DFT results

compound	symmetry	functional	volume [Å³/atom]
trigonal AgInAu2Sn	#156	SevenNet-0 (machine-learned potential)	22.5
Al2PSb	R3m	DFT-PBEsol	24.6